Simulation summary

1. Ga dangling bond (backed by two As and one O) with Ge in place of the Ga near the interface of Al2O3 on cation-terminated In0.5Ga0.5As(001), in In₀.₅Ga₀.₅As, 0.3 Å from the lower cation-terminated In₀.₅Ga₀.₅As(001)/Al₂O₃ interface (no. 2): HSE (remark: one site in one model; a hybrid's energy for a metal is a doubtful reference; not checked against measurements) passivation reaction energy (negative if exothermic) exchanging atoms with Ge and α-Ga (Fermi level at mid-gap of In0.5Ga0.5As) 0.97 eV
2. Si3Ge (P-4m2) with S on 2.08% of the Si sites (7.5×10²⁰ cm⁻³), ordered alloy, periodic array of neutral dopants, site beside 2 Si and 2 Ge, at the undoped r2SCAN lattice, site symmetry mm2, no spin-orbit coupling: LAK on r2SCAN geometries (remark: not checked against measurements; another form is close in energy, and other methods may prefer it; its carriers are neither clearly free nor bound) calculated change in the band gap on doping (between the host-like band edges) 0.016 eV
3. aqueous Sc(OH)₂(H₂O)-NHSc(OH)₂(H₂O) + HF₂⁻ reaction (Sc–N cleavage, ScN cluster model), 3 added explicit waters, c(etchant) = 1 mol/L, via initial addition of the new group to the metal: PBE0-D3(BJ)/SMD//B3LYP-D4 (remark: this method missed its lab check; includes the metal's uptake of water; the metal may hold too few waters; forms with a further bridge, which can be much lower, were left out) Gibbs energy of the product complex relative to the separated reactants (25 °C) -169.9 kJ/mol
4. amorphous In2O3, In atom (bonded to 6 O; 3.88 Å from the defect) at interstitial H (charge +1; as a hydroxyl; nearest metals In at 2.4 Å, In at 2.4 Å, In at 2.5 Å, In at 2.7 Å and In at 3.5 Å): r²SCAN (remark: not checked against measurements; a learned potential made the glass; the structure isn't a minimum in HSE06; without the cell's charged background, about 0.2 eV higher per unit of positive charge; with the core hole its sign may differ) initial-state In 1s binding-energy shift (relative to its element's mean in the defect-free film) -0.09 eV, initial-state In 1s binding-energy shift (relative to the same atom without the defect) 0.09 eV
5. Co(0001) (clean surface), ordered monolayer of the carboxylic acid C13H10O2 (R-COOH → RCOO* + ½ H2, R = biphenyl-4-yl), coverage 3.17 molecules nm⁻², 1 per surface cell: optB88-vdW on rev-vdW-DF2 geometries (remark: not checked against measurements) reaction energy per molecule (from the uncoated surface and the gas, negative if favourable) -1.91 eV
6. amorphous Ga-Zn oxide (Ga:Zn = 1:2), O atom (neighbours Zn at 1.85 Å (which has 3 O), Ga at 1.87 Å (4 O), Ga at 1.91 Å (4 O); 1.99 Å from the defect) at an O vacancy (charge +2; the missing O was bonded to 1 Ga and 2 Zn; nearest metals Zn at 1.8 Å, Ga at 1.9 Å, Zn at 2.2 Å, Ga at 3.1 Å and Zn at 3.4 Å): r2SCAN with a full core hole (remark: such values missed their lab check; a learned potential made the glass; includes a lasting rearrangement of the glass) shift of the onset of the O K-edge absorption (relative to the same atom without the defect) 0.29 eV, shift of the centroid of the O K-edge absorption (relative to the same atom without the defect) 0.00 eV
7. amorphous In-Ga-Zn oxide (In:Ga:Zn = 3:2:1), Zn atom (bonded to 5 O; to 4 O without the defect; 2.39 Å from the defect) at interstitial H (charge +1; as a hydroxyl; nearest metals Zn at 2.4 Å, In at 2.5 Å, Zn at 2.5 Å, Ga at 2.6 Å and Zn at 2.7 Å): r²SCAN (remark: such values missed their lab check; a learned potential made the glass) quadrupole coupling C_Q of ⁶⁷Zn 17.5 MHz, field-gradient asymmetry η 0.64
8. Q³ α-cristobalite SiO₂(101) surface (4.9 SiOH nm⁻²), band of the Si-O stretch of OH bonded to Si (mixed with the motion of the slab's own bonds; one mode per cell) at the reacting site after the step O-Hf(OMe)3* + H2S → O-Hf(OMe)2(SH)* + MeOH (earlier: Hf(OMe)4 monomer binds at O-H and loses OMe as MeOH), 1.6 nm² supercell: rev-vdW-DF2 (remark: not checked against measurements; the product may have lower forms) infrared intensity (per cell, field normal to the surface) 17 km/mol
9. F-covered monoclinic HfO₂(1̄11), 18.3 F atoms/nm², ligand transfer F* + Al(CH3)3 → CH3* + AlF(CH3)2, which hands CH3 to a top Hf atom (originally bonded to 5 F and 3 O; already with 2 CH3 in place of as many F), surface unit cell of 1.31 nm²: ωB97M-V//r2SCAN+rVV10 (remark: not checked against measurements; the starting surface has a lower form; the surface is metastable, as it has a lower form) adsorption energy before reaction (negative if bound) -0.85 eV
10. GaN (gallium mononitride) (space group P6₃mc, no. 186), In on Ga's site at the threading edge (a-type) dislocation, Burgers vector 1/3⟨11-20⟩, line along [0001], glide plane (1-100), core structure: 8 ring, one defect per 10.4 Å of line: r²SCAN (remark: this method missed its lab check in Si; the clean core has a lower form, which was corrected for) binding energy to the dislocation (positive if they attract, charge 0) 1.37 eV
11. HfF₄ (amorphous), reaction Hf* + 4 F* + 4 H2(g) → Hf vacancy + HfH4(g) + 4 HF(g) at a top Hf atom (originally bonded to 6 F), surface unit cell of 1.39 nm²: rev-vdW-DF2//r2SCAN+rVV10 (remark: r2SCAN+rVV10 missed its lab check on which materials etch; one site of one small amorphous model) overall reaction energy per atom removed 11.64 eV
12. bare Ag(111), ordered monolayer of the phosphonic acid C12H11O3P (R-PO(OH)2 → RPO3H* + ½ H2, R = biphenyl-4-yl): optB88-vdW on rev-vdW-DF2 geometries (remark: not checked against measurements; a small difference, which magnifies errors) reaction energy per added molecule (on going from 3.47 to 3.97 per nm², negative if favourable) -3.3 eV, reaction energy per added molecule (on going from 3.97 to 4.63 per nm², negative if favourable) -2.3 eV
13. Ce in place of Hf at the 180° domain wall on (010) in polar orthorhombic (Pca21) HfO2, with the tetragonal pattern kept and the polar layers in register, charge 0, defect at (0, 0, 0) of the non-polar parent's cell, one defect per 53 Å² of wall, wall moving with oxygen staying in its cation tetrahedron: LDA on r2SCAN+rVV10 geometries (remark: not checked against measurements; may be far too low, as this method favours a form midway through the step) barrier for the same area of wall without the defect 0.191 eV
14. vapor-phase ligand metathesis of TiHI₃ with BH₃ giving TiH₂I₂ and BH₂I: collision-limit rate theory on ωB97M-V//ωB97X-D3(BJ) (remark: not checked against measurements; no saddle was found, and the real rate may be far lower; the pair may be trapped as a complex) log10 of an upper bound on the reaction probability per collision (100 °C, high-pressure limit) -13.8, log10 of an upper bound on the reaction probability per collision (200 °C, high-pressure limit) -10.6, log10 of an upper bound on the reaction probability per collision (300 °C, high-pressure limit) -8.5, log10 of an upper bound on the reaction probability per collision (400 °C, high-pressure limit) -7.0
15. reaction Nb(Cp)* → Nb(cyclo[CCHCHCHCH])* + H* on Si-terminated NbSi2(10-12) precovered with 15.6 Si per nm², 1.53 nm² surface supercell: RPBE//rev-vdW-DF2 (remark: the layer has a lower arrangement that the search missed; the saddle has no imaginary mode on a rigid slab; the surface itself rearranges; counts from the reactant's rearranged layer; the layer is metastable; the barrier may be too low, as DFT didn't follow the whole path; the saddle is mainly another motion than the bond's breaking) energy of the transition state less that on the clean surface, both relative to the gas 0.57 eV
16. CH3CNCH3 adsorbed on Al-terminated Ni2Al3(10-11): r2SCAN+rVV10//rev-vdW-DF2 (remark: the same calculation in rev-vdW-DF2 missed its lab check) formation energy (against CH4(g), NH3(g) and H2(g)) 1.93 eV
17. amorphous ternary oxide containing indium and zinc in a mole ratio of 5 to 1, In atom (bonded to 5 O at 2.09 to 2.28 Å), sample 3, generated by quenching, no defect introduced: r2SCAN with semicore states (remark: such values missed their lab check, which had only other elements; a learned potential made the glass) quadrupole coupling C_Q of ¹¹⁵In 357 MHz
18. a-InGaZnO₄ (cooling rate 3 K/ps), Ga atom (bonded to 4 O; 2.75 Å from the defect) at an O vacancy with one H 2.2 Å away (charge -1; as H on metal; the missing O was bonded to 1 In, 1 Ga and 2 Zn; the metals nearest to the vacant site are Ga at 1.7 Å, Zn at 1.8 Å, Zn at 2.3 Å, In at 2.4 Å and Zn at 2.9 Å): r²SCAN (remark: not checked against measurements; a learned potential made the glass; metals trap two of the electrons, and in HSE06 such forms are almost never as stable as charge +1; without the cell's charged background, about 0.2 eV higher per unit of positive charge; with the core hole its sign may differ) initial-state Ga 1s binding-energy shift (relative to its element's mean in the defect-free film) -0.46 eV, initial-state Ga 1s binding-energy shift (relative to the same atom without the defect) -0.13 eV
19. amorphous Si₄₄O₆₆ (SiOₓ, x = 1.5), reaction Si-O + H2 → Si-H + H-O of one molecule with one Si-O bond, averaged over 3 representative bonds: r2SCAN+rVV10 (remark: barely checked against measurements; the glass is a bond-switching model; probably about 0.2 eV too low, to judge by coupled cluster on molecules; at some sites the attacked bond doesn't fully break; at some sites a higher saddle may lie on the way) transition-state energy (relative to the free gas and the empty glass) 2.65 eV, activation barrier (from the molecule's lowest state beside the bond) 2.63 eV
20. an extra Y atom in amorphous SiOₓ with x = 1.5, charge +3, Fermi level at mid-gap, mean over cells' lowest sites: HSE06 on r2SCAN geometries (remark: not checked against measurements; the glass is a bond-switching model; the glass settled further in some cells) solution energy (against a free Y atom) -1.35 eV
21. the reaction Ru(C2H5)Cp(CO)2* + O* → Ru(C2H4)Cp(CO)2* + OH* on Ru(10-11): r2SCAN+rVV10//rev-vdW-DF2 (remark: the same calculation in rev-vdW-DF2 missed its lab check; the barrier may be far too high, as the path may not begin at the reactant's lowest pose; only an estimate, as no saddle converged; further bonds break past the saddle) activation barrier from the separately adsorbed reactants 1.26 eV
22. single Al atom adsorbed on Mo(110) at a biaxial strain of −3%: r2SCAN+rVV10 distance to the nearest Mo atom (at its lowest site) 2.55 Å, height above the clean surface's outermost atom (at its lowest site) 1.99 Å, Bader charge (at its lowest site) 0.62 e, magnitude of its Hirshfeld spin moment (at its lowest site) 0.00 μB
23. gaseous AlH(OH)2, name: hydridodihydroxoaluminium: G0W0@ωB97X-D3(BJ)//ωB97X-D3(BJ) (remark: not checked against measurements) binding energy of occupied level 2 (counted from the highest, with levels of like energy grouped) 12.1 eV, binding energy of occupied level 3 (counted from the highest, with levels of like energy grouped) 12.7 eV, binding energy of occupied level 4 (counted from the highest, with levels of like energy grouped) 12.8 eV, binding energy of occupied level 5 (counted from the highest, with levels of like energy grouped) 13.7 eV, binding energy of occupied level 6 (counted from the highest, with levels of like energy grouped) 17.2 eV, binding energy of occupied level 7 (counted from the highest, with levels of like energy grouped) 17.9 eV
24. gaseous FeCpH, name: (cyclopentadienyl)hydridoiron: binary-encounter-Bethe (BEB) theory on G0W0 levels//ωB97X-D3(BJ) (remark: not checked against measurements) total electron-impact ionization cross section at 10 eV 0.329 Å², total electron-impact ionization cross section at 12 eV 1.20 Å², total electron-impact ionization cross section at 15 eV 2.86 Å², total electron-impact ionization cross section at 20 eV 6.03 Å², total electron-impact ionization cross section at 30 eV 10.7 Å², total electron-impact ionization cross section at 50 eV 14.6 Å²